r2SCAN+rVV10 run on α-cristobalite SiO2(101) at a hydroxyl coverage of 4.9 nm⁻² (one OH per silanol Si), reaction O-AlMeCl* + N2O → O-AlCl(OMe)* + N2 (oxidant's insertion; following O-H* + AlMe2Cl → O-AlMeCl* + CH4; the grafted Al is bonded to one O and one OH of the surface), simulation cell of area 1.63 nm² finished: new Al-O bond length in the product = 1.72 Å, new C-O bond length in the product = 1.42 Å